freestanding (1̄11)-oriented monoclinic Hf₀.₅Zr₀.₅O₂ (P21/c) thin film with a thickness of 6 cation layers, Hf and Zr in alternate planes, with 2 H2O taken up on each face, doped with 2 Y for Hf and 1 O vacancy per 44 Å² cell, dopants in the outermost cation layer at the face with the higher vacuum level before doping | r2SCAN on r2SCAN+rVV10 geometries (remark: not checked against measurements) | solution energy (taking up bixbyite Y2O3 and giving off monoclinic HfO2) -0.146 eV per Y
free-standing HfO₂ slab (parent phase: polar orthorhombic Pca21, orientation: (001), cation layers: 6), polar axis c, 1×2 cell, with 2 × (OH⁻ added on the positive face and H⁺ added on the negative face), doped with 1 Y for Hf and 1 interstitial H per 52 Å² cell, dopants in the middle layers | LDA on r2SCAN+rVV10 geometries (remark: not checked against measurements; includes a rearrangement of a face) | solution energy (taking up bixbyite Y2O3 and H2O and giving off monoclinic HfO2) -0.614 eV per Y